At the PET-OMat-S (machine-learned potential) level, trigonal AlBNP (#156) (same cell size and shape as GaBNP) shows a wavenumber of the lowest-lying optical phonon at the Brillouin zone centre (negative if imaginary) of 175.5 cm-1.

At the rVV10 level, trigonal ordered GaTe0.25Se0.75 (#156) (uniaxial [11-20] strain of +1.5%) shows a wavenumber of the lowest-lying optical phonon at the Brillouin zone centre (negative if imaginary) of 15.36 cm-1.

According to SevenNet-0 (machine-learned potential), SiSn2GeO8 (Cmm2) has a wavenumber of the lowest-lying optical phonon at the Brillouin zone centre (negative if imaginary) of 137.8 cm-1.

At the PET-OMAD-S (machine-learned potential) level, monoclinic ReTiNb2 (#10) (biaxial ε∥ = +1.2%, (001) plane) shows a wavenumber of the lowest-lying optical phonon at the Brillouin zone centre (negative if imaginary) of 139.6 cm-1.

At the MACE-MPA-0 (machine-learned potential) level, tetragonal NbTiSr2O6 (#123) shows a wavenumber of the lowest-lying optical phonon at the Brillouin zone centre (negative if imaginary) of 72.78 cm-1.

According to PET-OMat-S (machine-learned potential), hexagonal GeO2 (under 3 GPa) has a wavenumber of the lowest-lying optical phonon at the Brillouin zone centre (negative if imaginary) of 116.8 cm-1.

According to PET-MAD-S 1.6 (machine-learned potential), tetragonal SrHgN (#131) has a wavenumber of the lowest-lying optical phonon at the Brillouin zone centre (negative if imaginary) of 53.23 cm-1.

According to SevenNet-0 (machine-learned potential), trigonal AlGaBAs3 (#156) has a wavenumber of the lowest-lying optical phonon at the Brillouin zone centre (negative if imaginary) of 60.44 cm-1.